Computed values

WAlO4 (Cmmm), biaxially strained by +1.5% in the (001) plane; SCAN; density of states N(E) averaged over approximately EF ± 0.2 eV 0.155 states/eV per atom
V2MoSe6 (P-6m2), -1% strain applied along the [11-20] axis; HSE06 hybrid DFT; magnetization M 0.22 μB/atom